DFT results

Task: estimate the r2SCAN+rVV10 result for CdMgSb4Sn2 (No. 82).
Answer: magnetic moment 0.00 μB/atom

Q: What does DFT-r2SCAN give for Lu2Ni3Si (No. 194)?
A: The r.m.s. velocity on the Fermi surface is 3.54 10⁵ m/s, the a-axis plasma frequency is 2.29 eV, the plasma frequency for light polarized along b is 2.29 eV and the plasma frequency ω_p along c is 4.16 eV.

Q: What does DFT-r2SCAN give for FeB-type TiSi (Pnma)?
A: The shear modulus G is 106 GPa and the modulus of elasticity is 259 GPa.
When it is measured, the Young's modulus is 214.84 GPa.

Task: estimate the r2SCAN+rVV10 result for the (110) surface of Cd2SnSiP4 (I-4).
Answer: surface energy 0.88 J m⁻²

Task: estimate the DFT-r2SCAN result for N16NbY7Zr8 (No. 2).
Answer: atomic volume 12.9 Å³/atom

Q: What does r2SCAN+rVV10 give for the (111) face of BeCu2SnTe4 (No. 121)?
A: The surface energy is 0.52 J m⁻².

Q: What does DFT-r2SCAN give for the (010) face of GaGeHf (No. 63)?
A: The energy of oxygen adsorption with the regularized-restored SCAN (r²SCAN) functional is -0.73 eV.

Task: estimate the r2SCAN+rVV10 result for SrGdBi (P4/nmm).
Answer: E_f -0.91 eV per atom

Task: estimate the DFT-r2SCAN result for corundum-type titanium(III) oxide.
Answer: mass density 4.63 g/cm³, energy relative to competing phases -21 meV/atom and cohesive energy 6.74 eV per atom
In experiments on Ti2O3 (R-3c), the density is 4486 kg/m³ (corundum, calculated density) and the cohesive energy is 6.666 eV per atom.

Q: What does DFT-r2SCAN give for the (211) surface of InAl3As4 (P-43m)?
A: The surface energy is 1.02 J m⁻².

Task: estimate the DFT-HSE06 result for B3Ca4DyO10 (No. 8) (remark: 4f levels left out).
Answer: theoretical lowest direct bandgap 6.30 eV

Task: estimate the DFT-HSE06 result for Ca3Cl3N (No. 11).
Answer: theoretical lowest direct bandgap 3.76 eV

Task: estimate the GW (G₀W₀@r2SCAN) result for Ba3GaN3 (No. 176) (start: r²SCAN).
Answer: theoretical energy band gap 1.02 eV

Q: What does DFT-r2SCAN give for AgAl7Ba2 (No. 99)?
A: The r.m.s. velocity on the Fermi surface is 6.13 10⁵ m/s, the a-axis plasma frequency is 4.11 eV, the plasma frequency for light polarized along b is 4.11 eV and the plasma frequency ω_p along c is 2.92 eV.

Task: estimate the DFT-r2SCAN result for a dilute Bi solute in PtGe64 (R-3m).
Answer: enthalpy of dissolution per Bi atom 1.22 eV, E_sol(Bi) at the solubility limit 1.22 eV and Bi impurity relaxation volume Ω_rel 18.2 Å3

Q: What does DFT-HSE06 give for orthorhombic O5TiY2?
A: The theoretical lowest direct bandgap is 5.33 eV and the theoretical E_gap with SO coupling is 5.19 eV.